[BLYP] KLi2Sb (R3m): calculated minimum direct band gap = 0.617 eV
[DFT-PBEsol] KBiSe2 (R3m), at 3 gigapascals: frequency of the lowest Γ-point optical mode (negative values denote imaginary frequencies) = 78.67 1/cm, relative permittivity εr (electronic contribution, averaged over directions) = 9.386, directionally averaged long-wavelength refractive index = 3.064
[DFT-PBEsol] ZnAlSbTe (R3m): me* = 0.11 m_e
[DSH] Ca2GeSe4 (Ama2), using the Sr2GeSe4 cell parameters: calculated band-gap energy = 3.25 eV
[HSEsol] CuHg2GaTeS3 (Cm): me* = 0.09 m_e
[DFT (r2SCAN)] In2Al2N3Sb (Pm), (100) plane strained biaxially by -1.5%: calculated band-gap energy = 0.00 eV
[hybrid DFT (HSE06)] TmLa2O4I (P4/mmm) (remark: doubtful): calculated band-gap energy = 3.83 eV
[DFT-PBEsol] YNi2In (R-3m): elastic stiffness coefficient c13 = 56.06 GPa, elastic stiffness coefficient c33 = 61.73 GPa, elastic stiffness coefficient c44 = 41.58 GPa, Drude plasma energy ħω_p averaged over directions = 5.439 eV, Drude ħω_p (ab-plane component) = 6.005 eV, Drude ħω_p (c-axis component) = 4.077 eV
[HSE06+D3] C3IN (P2_1/m): crystal density = 2.542 g/cm^3, average nearest-neighbor distance ⟨dNN⟩ = 1.343 Å, cell parameter a = 5.606 Å, unit-cell parameter b = 6.870 Å, c = 6.018 Å, cell angle beta (conventional cell) = 94.21 degrees
[r²SCAN+rVV10] Pb2CdO2Cl2 (C2/m): atomic volume = 21.4 Å³ per atom
[DFT-PBEsol] MgTiPtCu (F-43m), on the lattice of MgTiPtPd: λ = 0.575, electron mean free path λ (300 K) = 2.432 nm
[r²SCAN+D3(BJ)] YTeBr (Pmmn): frequency of the lowest Γ-point optical mode (negative values denote imaginary frequencies) = 49.94 1/cm